Simulation summary

Within DFT-r2SCAN, monoclinic NbTa2HfC4 [P2/m, No. 10] (strained +3% in shear between [010] and [001]) is found to have a calculated band gap of 0.00 eV. orthorhombic YAuH4 [Cmmm, No. 65] (under an applied pressure of 4.5 GPa) was studied in DFT (LDA), where its calculated band gap equals 0.00 eV.